Crystal & Symmetry & experiment & Method & Result \\
\hline
GdTmH2Cl4 & P-6m2 & - & r²SCAN+rVV10 shifted to the HSE06 gap & refractive index in the long-wavelength limit 1.91; high-frequency dielectric constant ε∞ 3.65; 589 nm refractive index 1.94; Δn (long-wavelength limit) 0.103; refractive-index anisotropy at 589 nm 0.113; V-number 40 \\
C5H7Br2ClN2O & P21/c & - & r²SCAN+rVV10 shifted to the HSE06 gap & refractive index in the long-wavelength limit 1.80; high-frequency dielectric constant ε∞ 3.24; 589 nm refractive index 1.86; Δn (long-wavelength limit) 0.364; refractive-index anisotropy at 589 nm 0.429; V-number 17 \\
K5CuAs2 & P63/mmc & - & r²SCAN+rVV10 shifted to the HSE06 gap & refractive index in the long-wavelength limit 2.41; high-frequency dielectric constant ε∞ 5.81; 589 nm refractive index 3.13; Δn (long-wavelength limit) 0.481; refractive-index anisotropy at 589 nm 1.164; direct optical absorption onset E_onset at 1 μm⁻¹ 1.65 eV \\
molybdenum sulfide selenide & P-6m2 & - & r²SCAN+rVV10 shifted to the HSE06 gap & refractive index in the long-wavelength limit 3.58; high-frequency dielectric constant ε∞ 12.8; 589 nm refractive index 4.63; Δn (long-wavelength limit) 0.791; refractive-index anisotropy at 589 nm 1.762; direct optical absorption onset E_onset at 1 μm⁻¹ 1.83 eV \\
Y2PoO2 & I4/mmm & - & r²SCAN shifted to the HSE06 gap with spin–orbit coupling & refractive index in the long-wavelength limit 2.73; high-frequency dielectric constant ε∞ 7.45; 589 nm refractive index 3.03; Δn (long-wavelength limit) 0.378; refractive-index anisotropy at 589 nm 0.568; direct optical absorption onset E_onset at 1 μm⁻¹ 1.72 eV \\
Mn(OH)Br & P63mc & - & r²SCAN+U+rVV10 shifted to the HSE06 gap & refractive index in the long-wavelength limit 1.91; high-frequency dielectric constant ε∞ 3.65; 589 nm refractive index 1.95; Δn (long-wavelength limit) 0.026; refractive-index anisotropy at 589 nm 0.025; V-number 33 \\
8H-cadmium iodide & P3m1 & CdI2 (phase not stated): refractive index = 2.7 (at 600 nm), electronic permittivity = 4.3 (along c, infrared reflectivity), size of the birefringence = 0.2 (single crystal, at 650 nm, approximate, uniaxial negative) & r²SCAN+rVV10 shifted to the HSE06 gap & refractive index in the long-wavelength limit 2.24; high-frequency dielectric constant ε∞ 5.00; 589 nm refractive index 2.34; Δn (long-wavelength limit) 0.028; refractive-index anisotropy at 589 nm 0.029; V-number 15 \\
Ba2MgMo4O10(SeO3)4 & P1 & - & r²SCAN+U shifted to the HSE06 gap & refractive index in the long-wavelength limit 2.02; high-frequency dielectric constant ε∞ 4.07; 589 nm refractive index 2.09; Δn (long-wavelength limit) 0.072; refractive-index anisotropy at 589 nm 0.095; direct optical absorption onset E_onset at 1 μm⁻¹ 2.02 eV \\